Simulation summary

PBEsol+D3(BJ) predicts that Mg2Si3O8 (space group C2/m) has a m_h* (harmonic average over directions) of 2.884 m₀.
GGA-PBEsol predicts that Tl3AsSeS2 (space group Cm, #8) has a shear sound speed (polycrystalline) of 1.134 km/s and a Θ_D (elastic) of 127.0 K.
HISS gives Cu3Co(010) surface (space group C2/m, #12) (7.4 Å film) a total magnetic moment per atom of 0.5 Bohr magnetons per atom.
LDA predicts that Cd2PbGeP4 (space group I-4) has a V/N of 24 Å3/atom.
GGA-PBEsol predicts that a (001) film of LuVO4 (about 8 Å thick (on the ordered crystal's own axes), with S for the outermost O) has an E_vac − E_VBM of 6.6 eV.
LAK predicts that Hg3STe2(100) surface (space group I-4m2, #119) (4.5 Å film) has an E_vac − E_VBM of 5.1 eV.
HSE gives a nanosheet of MoTaS3Te (space group P2/m, #10) (2 layers) a work function Φ of 6.0 eV.
optB88-vdW gives the (11-20) surface of BaGeAs (space group P-6m2) (9.2 Å film) a work function Φ of 3.3 eV.
GGA-PBEsol gives Ag substituting for Pd in Ca2PtPd (space group P4/mmm) (1 in 8) a density of states within about 0.4 eV of the Fermi energy of 0.287 states/eV per atom.
HISS predicts that the (11-20) surface of Sc4Pt2CuZn (space group R-3m) (4.6 Å film) (remark: doubtful: it includes the strain energy of another functional's geometry) has a specific surface energy of 1.3 J/m^2.
HSE predicts that the (110) surface of Nb5Mo3 (space group P4/mmm) (4.5 Å film) has a calculated electronic band gap of 0.0 eV.
LDA predicts that AlFe2Mo(110) surface (space group Fm-3m, #225) (4.1 Å film) (remark: not the ground state; doubtful: it includes the strain energy of another functional's geometry) has a specific surface energy of 2.8 J/m^2.
optB86b-vdW predicts that AuNiPdTi(100) surface (space group I-4m2, #119) (7.7 Å film) (remark: doubtful: it includes the strain energy of another functional's geometry) has a specific surface energy of 2.2 J/m^2.
HSE predicts that the (10-10) surface of Ti2NiAl3 (space group P63/mmc) (8.8 Å film) (remark: doubtful: it includes the strain energy of another functional's geometry) has a specific surface energy of 1.8 J/m^2.
HSE gives Bi on the Nb site in ilmenite lithium niobate (1 in 8) a substitution energy of 8.0 eV.
HISS predicts that Bi on the Ge site in copper germanium sulfide (space group Imm2, #44) (1 in 5) has a density of states within about 0.4 eV of the Fermi energy of 0.227 states/eV per atom.
r²SCAN predicts that Sr3BaLiB3N6 (space group R-3m, #166) has a m_e* of 0.39 m₀.
GGA-PBEsol predicts that In3Te(11-20) surface (space group R-3m, #166) (8.2 Å film) has a specific surface energy of 0.4 J/m^2.
r²SCAN predicts that NiBaSb(001) surface (space group P213, #198) (13.6 Å film) has a density of states within about 0.2 eV of the Fermi energy of 0.589 states/eV per atom.
GGA-PBEsol predicts that CsTlTeSe2 (space group C2/m) (remark: without LO-TO splitting) has a highest optical phonon frequency at Γ of 179 cm^-1.
HSE gives a neutral Au self-interstitial in AuLaOS (space group Cmme, #67) (32-atom cell, from the pure elements) (remark: doubtful: it includes the strain energy of another functional's geometry) a formation energy of 3.4 eV.
PET-OMat-S (machine-learned potential) gives CoLa2Ba(11-20) surface (space group R-3m, #166) (4.0 Å film) a specific surface energy of 0.6 J/m^2.
vdW-DF-cx predicts that orthorhombic iridium monosilicide(110) surface (9.8 Å film) has a density of states within about 0.2 eV of the Fermi energy of 0.395 states/eV per atom.
rev-vdW-DF2 predicts that VHfS2Te2 (space group P2/m, #10) has a lattice parameter along the a axis of 6.206 Å, a cell length b of 3.516 Å, a unit-cell parameter c of 6.417 Å, a density ρ of 6.525 g/cm^3, a mean distance to the closest neighbouring atom of 2.547 Å and a conventional unit cell angle β of 94.15 deg.
HSE gives the (001) surface of TiGeO4 (space group P21/c) (4.9 Å film) a CBM depth below vacuum of 4.1 eV.
GGA-PBEsol gives VTlK2Se4 (space group I-42m, #121) (remark: doubtful) a one-third of the trace of the high-frequency dielectric tensor of 6.845 and a n_avg (long-wavelength limit, mean over directions) of 2.616.
MACE-MPA-0 (machine-learned potential) predicts that the (110) surface of PtAgO2 (space group C2/m) (8.8 Å film) has a specific surface energy of 1.3 J/m^2.
r²SCAN predicts that a neutral As-on-Cu antisite (12-fold site) in CaCu6As2 (space group P4/mmm) (36-atom cell, from the pure elements) has a formation energy of -0.3 eV.
SCAN+rVV10 predicts that S on the O site (next to 2 Ir) in Ir2Ca2O7 (space group I41/amd, #141) (1 in 28) has a density of states within about 0.4 eV of the Fermi energy of 0.665 states/eV per atom.
HSE gives Ba2CN2Br2 (space group C2/m, #12) a lattice parameter along the a axis of 10.31 Å, a cell length b of 4.664 Å and a unit-cell parameter c of 7.898 Å.
AM05 predicts that Ge on the O site in α-gallium oxide (space group R-3c, #167) (1 in 24) (remark: doubtful: it includes the strain energy of another functional's geometry) has a substitution energy of 7.8 eV.
SevenNet-0 (machine-learned potential) gives SrZn2F6 (space group P-31m) a c44 of 34.26 GPa, a Poisson's ratio (Voigt–Reuss–Hill average) of 0.344, a polycrystalline longitudinal sound velocity of 4.988 km/s, a shear sound speed (polycrystalline) of 2.432 km/s and a Θ_D (elastic) of 331.6 K.